First-principles data

According to harmonic transition-state theory on optB88-vdW//rev-vdW-DF2, the reaction Mo(N(CH3)2)2* → Mo(CH3NCH2)(N(CH3)2)* + H* on Mo(110) (remark: the same calculation in rev-vdW-DF2 missed its lab check on barriers) has a decadic logarithm of the forward rate coefficient in s⁻¹ at 200 °C of 4.1, a decadic logarithm of the forward rate coefficient in s⁻¹ at 300 °C of 5.6, a decadic logarithm of the forward rate coefficient in s⁻¹ at 400 °C of 6.6 and a log10(k_rev/s⁻¹) at 300 °C, per site at unit coverages of -0.9.

At the harmonic transition-state theory on optB88-vdW//rev-vdW-DF2 level, CH3Br* dissociation into CH3* and Br* on the Si-terminated C49-TiSi2(021) surface (a < c < b) (remark: the same calculation in rev-vdW-DF2 missed its lab check on barriers) shows a decadic logarithm of the forward rate coefficient in s⁻¹ at 200 °C of 7.7, a decadic logarithm of the forward rate coefficient in s⁻¹ at 300 °C of 8.7, a decadic logarithm of the forward rate coefficient in s⁻¹ at 400 °C of 9.4, a log10(k_rev/s⁻¹) at 300 °C, per site at unit coverages of -9.6 and a log10 of the probability of reaction per surface impingement from the gas at 300 °C of -3.3.

According to harmonic transition-state theory on RPBE//rev-vdW-DF2, the elementary step SiO* + * → O* + Si* on Ru(0001) with 15.7 Si/nm² pre-adsorbed (cell cross-section 1.02 nm^2) (remark: the layer is metastable; a lower path, on which other bonds change too, may exist; no saddle was found on the path) has a decadic logarithm of the forward rate coefficient in s⁻¹ at 200 °C of 4.8, a decadic logarithm of the forward rate coefficient in s⁻¹ at 300 °C of 6.4, a decadic logarithm of the forward rate coefficient in s⁻¹ at 400 °C of 7.6, a log10(k_rev/s⁻¹) at 300 °C, per site at unit coverages of 8.6 and a log10 of the probability of reaction per surface impingement from the gas at 300 °C of 0.0.

According to harmonic transition-state theory on RPBE//rev-vdW-DF2, the dissociation of adsorbed SiF2 into adsorbed SiF and F on Ir(211) has a decadic logarithm of the forward rate coefficient in s⁻¹ at 200 °C of 2.6, a decadic logarithm of the forward rate coefficient in s⁻¹ at 300 °C of 4.3, a decadic logarithm of the forward rate coefficient in s⁻¹ at 400 °C of 5.5, a log10(k_rev/s⁻¹) at 300 °C, per site at unit coverages of 6.3 and a log10 of the probability of reaction per surface impingement from the gas at 300 °C of 0.0.

At the harmonic transition-state theory on RPBE//rev-vdW-DF2 level, the reaction SiH2N(CH3)2* → N(CH3)2* + SiH2* on Si-terminated hexagonal MoSi2(10-11) (remark: the surface itself rearranges; further bonds break past the saddle) shows a decadic logarithm of the forward rate coefficient in s⁻¹ at 200 °C of 9.3, a decadic logarithm of the forward rate coefficient in s⁻¹ at 300 °C of 9.9 and a decadic logarithm of the forward rate coefficient in s⁻¹ at 400 °C of 10.4.

According to harmonic transition-state theory on r2SCAN+rVV10//rev-vdW-DF2, Ti(NH2)Br(a) → Ti(NH)Br(a) + H(a) on TiN(100)-N/Ti (remark: the same calculation in rev-vdW-DF2 missed its lab check on barriers; the barrier may be too low, as DFT didn't follow the whole path) has a decadic logarithm of the forward rate coefficient in s⁻¹ at 200 °C of 5.2, a decadic logarithm of the forward rate coefficient in s⁻¹ at 300 °C of 6.6, a decadic logarithm of the forward rate coefficient in s⁻¹ at 400 °C of 7.5 and a log10(k_rev/s⁻¹) at 300 °C, per site at unit coverages of 9.5.

According to harmonic transition-state theory on rev-vdW-DF2, SiHN(CH3)2(ads) → N(CH3)2(ads) + SiH(ads) on NiSi2(111) with Si termination (remark: this method missed its lab check on barriers) has a decadic logarithm of the forward rate coefficient in s⁻¹ at 200 °C of 9.1, a decadic logarithm of the forward rate coefficient in s⁻¹ at 300 °C of 9.8, a decadic logarithm of the forward rate coefficient in s⁻¹ at 400 °C of 10.4 and a log10(k_rev/s⁻¹) at 300 °C, per site at unit coverages of 8.5.

At the harmonic transition-state theory on optB88-vdW//rev-vdW-DF2 level, H2O* → OH* + H* on the N-terminated ε-TaN(10-11) surface (remark: the same calculation in rev-vdW-DF2 missed its lab check on barriers) shows a decadic logarithm of the forward rate coefficient in s⁻¹ at 200 °C of 11.6, a decadic logarithm of the forward rate coefficient in s⁻¹ at 300 °C of 11.7, a decadic logarithm of the forward rate coefficient in s⁻¹ at 400 °C of 11.8, a log10(k_rev/s⁻¹) at 300 °C, per site at unit coverages of -4.5 and a log10 of the probability of reaction per surface impingement from the gas at 300 °C of 0.0.

According to harmonic transition-state theory on optB88-vdW//rev-vdW-DF2, the reaction SiCl2I* → SiClI* + Cl* on Si-terminated ZrSi2(021) (axes c < a < b) (remark: the same calculation in rev-vdW-DF2 missed its lab check on barriers; the barrier may be too low, as DFT didn't follow the whole path) has a decadic logarithm of the forward rate coefficient in s⁻¹ at 200 °C of 9.2, a decadic logarithm of the forward rate coefficient in s⁻¹ at 300 °C of 9.7, a decadic logarithm of the forward rate coefficient in s⁻¹ at 400 °C of 10.1 and a log10(k_rev/s⁻¹) at 300 °C, per site at unit coverages of 4.0.

At the harmonic transition-state theory on r2SCAN+rVV10//rev-vdW-DF2 level, the dissociation of adsorbed Rh(CH2CHCH2)3 into adsorbed Rh(CH2CHCH2)2(CH2CHCH) and H on Rh(111) (remark: the same calculation in rev-vdW-DF2 missed its lab check on barriers; it probably has a faster way to split; the slab's lower magnetic state isn't used) shows a decadic logarithm of the forward rate coefficient in s⁻¹ at 200 °C of 8.6, a decadic logarithm of the forward rate coefficient in s⁻¹ at 300 °C of 9.4, a decadic logarithm of the forward rate coefficient in s⁻¹ at 400 °C of 9.9, a log10(k_rev/s⁻¹) at 300 °C, per site at unit coverages of -14.2 and a log10 of the probability of reaction per surface impingement from the gas at 300 °C of 0.0.

At the harmonic transition-state theory on optB88-vdW//rev-vdW-DF2 level, the reaction AlCpCl* → AlCl* + (Cp)* on Al-terminated θ-CuAl2(001) (remark: the same calculation in rev-vdW-DF2 missed its lab check on barriers; no saddle was found on the path) shows a decadic logarithm of the forward rate coefficient in s⁻¹ at 200 °C of 11.2, a decadic logarithm of the forward rate coefficient in s⁻¹ at 300 °C of 11.4, a decadic logarithm of the forward rate coefficient in s⁻¹ at 400 °C of 11.5 and a log10(k_rev/s⁻¹) at 300 °C, per site at unit coverages of 11.9.

According to harmonic transition-state theory on optB88-vdW//rev-vdW-DF2, the reaction CH3C(CH2)NH2* → CH3C(CH)NH2* + H* on Co(0001) (remark: the same calculation in rev-vdW-DF2 missed its lab check on barriers) has a decadic logarithm of the forward rate coefficient in s⁻¹ at 200 °C of 9.5, a decadic logarithm of the forward rate coefficient in s⁻¹ at 300 °C of 10.1, a decadic logarithm of the forward rate coefficient in s⁻¹ at 400 °C of 10.6, a log10(k_rev/s⁻¹) at 300 °C, per site at unit coverages of 8.0 and a log10 of the probability of reaction per surface impingement from the gas at 300 °C of 0.0.